Calculated properties

Calculations on AgBiS2 (silver bismuth sulfide) in R-3m with DFT-r2SCAN (remark: the crystal is unstable) yield an energy change ΔE on losing sulfur as a solid of 0.28 eV per S atom.
With a fit to the RPA's screening (on r2SCAN's bands), we obtain for Na2OsO4 (sodium osmium oxide) in P-62m an inverse screening length μ of 1.33 Å⁻¹.
With DFT-r2SCAN, we obtain for a (011)-oriented surface of Ta5Mo6Fe intermetallic in Immm an E_vac − E_F of 4.02 eV.
With r2SCAN+rVV10, we obtain for Zn2Sn2SbAs3 in C2 a net magnetic moment μ of 0.00 μB per atom.